[r2SCAN+rVV10] K2AgGeCl5 [Cmc21]: shortest Ge–Cl bond length = 2.36 Å, shortest Ag–Cl bond length = 2.53 Å, shortest K–Cl bond length = 3.03 Å
[DFT-r2SCAN] HfIrAl₅ [P4/mmm, no. 123]: Im ε_inter at ħω = 0.5 eV = 30, Im ε_inter at ħω = 0.75 eV = 24, Im ε_inter at ħω = 1 eV = 20, Im ε_inter at ħω = 1.25 eV = 22, Im ε_inter at ħω = 1.5 eV = 20, Im ε_inter at ħω = 2 eV = 18
[r2SCAN+rVV10] C₈H₁₂BGaIN₄S₂ [C2/m, no. 12]: principal component of the electric field gradient at the gallium site = -8.76 ×10²¹ V/m², asymmetry parameter of the electric field gradient at Ga = 0.72, magnitude of the Ga quadrupole coupling constant = 36.2 MHz, frequency of the uppermost Ga NQR line = 19.6 MHz, principal component of the electric field gradient at the boron site = -1.91 ×10²¹ V/m², asymmetry parameter of the electric field gradient at B = 0.69
[DFT-r2SCAN] Y₅Pd₄Zn [P4/mmm, no. 123]: Im ε_inter at ħω = 0.5 eV = 56, Im ε_inter at ħω = 0.75 eV = 22, Im ε_inter at ħω = 1 eV = 14, Im ε_inter at ħω = 1.25 eV = 14, Im ε_inter at ħω = 1.5 eV = 14, Im ε_inter at ħω = 2 eV = 8.5